Computed values

LiF [P4<sub>2</sub>/mnm] by r2SCAN => magnetic moment per atom 0.00 Bohr magnetons per atom
MnCO3·2H2O [C2/c] by r2SCAN+U+rVV10 => magnetic moment per atom 0.00 Bohr magnetons per atom
B2 ZnY by r2SCAN => magnetic moment per atom 0.00 Bohr magnetons per atom
SiPN3 [P21] by r2SCAN => magnetic moment per atom 0.00 Bohr magnetons per atom
FeCsS<sub>2</sub> [I-4m2] by PBE => magnetic moment per atom 0.00 Bohr magnetons per atom
Cr<sub>2</sub>LaBaO<sub>6</sub> [P4/mmm] by r2SCAN+U => magnetic moment per atom 0.00 Bohr magnetons per atom
Fe<sub>2</sub>Co<sub>2</sub>As<sub>3</sub>S<sub>5</sub> [P1] by r2SCAN => magnetic moment per atom 0.08 Bohr magnetons per atom
Ag<sub>2</sub>PO<sub>3</sub> [P-31m] by r2SCAN+rVV10 => magnetic moment per atom 0.00 Bohr magnetons per atom
RaHfO3 [Pm-3m] by HSE06 => magnetic moment per atom 0.00 Bohr magnetons per atom
AlCoHf [Pnma] by r2SCAN => magnetic moment per atom 0.00 Bohr magnetons per atom
CrCs<sub>2</sub>As<sub>2</sub> [Ibam] by r2SCAN+rVV10 (remark: the magnetic order is undecided) => magnetic moment per atom 0.40 Bohr magnetons per atom
Ag<sub>3</sub>BO<sub>3</sub>-II by r2SCAN => magnetic moment per atom 0.00 Bohr magnetons per atom
Mn<sub>2</sub>AgO<sub>4</sub> [P2/m] by r2SCAN+U (remark: the magnetic order is undecided) => magnetic moment per atom 1.00 Bohr magnetons per atom
BiK<sub>4</sub>Br [I4<sub>1</sub>/amd] by r2SCAN+rVV10 => magnetic moment per atom 0.00 Bohr magnetons per atom
Li<sub>5</sub>PCl<sub>2</sub> [R-3m] by r2SCAN => magnetic moment per atom 0.00 Bohr magnetons per atom
C<sub>3</sub>H<sub>4</sub>SeS [P-1] by r2SCAN+rVV10 => magnetic moment per atom 0.00 Bohr magnetons per atom
Sn<sub>3</sub>CuCo<sub>5</sub>Zr<sub>3</sub> [P3m1] by r2SCAN => magnetic moment per atom 0.00 Bohr magnetons per atom
BeFeMgH<sub>6</sub> [P4/n] by r2SCAN => magnetic moment per atom 0.00 Bohr magnetons per atom
LaLiOSe [P4/nmm] by r2SCANh => magnetic moment per atom 0.00 Bohr magnetons per atom
Zn<sub>2</sub>CaP<sub>2</sub> [P-3m1] by r2SCAN+rVV10 => magnetic moment per atom 0.00 Bohr magnetons per atom
TcK<sub>2</sub>I<sub>6</sub> [P2<sub>1</sub>/c] by r2SCAN+rVV10 => magnetic moment per atom 0.00 Bohr magnetons per atom
CrInFeS<sub>4</sub> [Imma] by r2SCAN (remark: the magnetic order is undecided) => magnetic moment per atom 0.00 Bohr magnetons per atom
Np<sub>2</sub>Se<sub>5</sub> [P4<sub>2</sub>/nmc] by r2SCAN+rVV10 => magnetic moment per atom 0.00 Bohr magnetons per atom
RuUB [Pnma] by r2SCAN => magnetic moment per atom 0.00 Bohr magnetons per atom
RbTiF5 [#139] by r2SCAN+rVV10 => magnetic moment per atom 0.00 Bohr magnetons per atom
C2H3N2Cl2 [P-1] by r2SCAN+D4 => magnetic moment per atom 0.00 Bohr magnetons per atom
TaLaBa<sub>2</sub>As<sub>5</sub> [P2<sub>1</sub>/m] by r2SCAN => magnetic moment per atom 0.00 Bohr magnetons per atom
YBO<sub>3</sub> [Pnma] by PBE => magnetic moment per atom 0.00 Bohr magnetons per atom
WHf<sub>2</sub>O<sub>7</sub> [C222<sub>1</sub>] by PBE => magnetic moment per atom 0.00 Bohr magnetons per atom
ZrNb3 [Cmmm] by r2SCAN => magnetic moment per atom 0.00 Bohr magnetons per atom
W<sub>2</sub>Tl<sub>3</sub>Br<sub>9</sub> [Cm] by r2SCAN+rVV10 => magnetic moment per atom 0.00 Bohr magnetons per atom
W<sub>2</sub>Be<sub>3</sub>Sr<sub>3</sub>O<sub>12</sub> [Ia-3d] by r2SCAN => magnetic moment per atom 0.00 Bohr magnetons per atom